[r²SCAN and r²SCAN+rVV10] BaTbAgTe3 (Cmcm): optical dielectric constant = 7.98, ε0 − ε∞ = 7.97, n = 2.82, optical birefringence = 0.168, sub-bandgap reflectance = 0.228, electronic polarisability = 32.1 Å³ per formula unit